First-principles data

formula	system	method	remark	mean adsorption energy per O atom (O taken from gaseous H2O minus H2, negative if exothermic) [eV]
O(ads) layer on the stepped Ir(211) surface	5.5 O atoms per nm²	RPBE on rescaled rev-vdW-DF2 geometries	the same calculation in rev-vdW-DF2 missed its lab check on pure metals	0.58